{"compound": "La4IrZn3", "space_group": "P4/mmm", "method": "r²SCAN", "ΔE_hull [meV/atom]": 75, "cohesive energy per atom [eV per atom]": 3.83, "density of states at the Fermi level [per eV per atom]": 0.85, "bare electronic specific heat coefficient γ [mJ/(mol K²)]": 16.00, "mass per unit volume [g/cm3]": 7.62, "SOC-corrected cohesive energy [eV per atom]": 3.69}